LDA run on Rb3NaLiI5 (#44) (remark: doubtful: it includes the strain energy of another functional's geometry) finished: ΔEf = -1.62 eV/atom
r2SCAN+D3(BJ) run on Cd2SeTe (#156) finished: ΔEf = -0.60 eV/atom
HSE06 run on Ga2Al5As2Sb5 (R3m) finished: ΔEf = -0.34 eV/atom
PBEsol run on Ba2ErPO6 (#225) finished: ΔEf = -2.83 eV/atom